Simulation summary

a Si dangling bond (backed by two O and one Si) near the interface of SiO2 on Si(110) (1.4 Å into the amorphous SiO2 from interface 1, total charge 0, reaction: Si-H + NH3 → Si-NH2 + H2) was studied in RPBE (remark: one path at one site in one model; an end point may not be fully relaxed; the path dips below its start; not checked against measurements), where its energy of the initial state relative to the neutral passivated site alone and NH3 in the gas equals 1.71 eV.